DFT results

| Formula | Symmetry | Case | Method | Remark | Work function [eV] |
|---|---|---|---|---|---|
| Hf2Mo2C3 (001) surface | C2/m | 15.6 Å film | PBEsol | - | 4.02 |
| NaAlP2Se6 | - | neutral Al vacancy in a sheet, 40-atom cell | PBEsol | doubtful | 5.81 |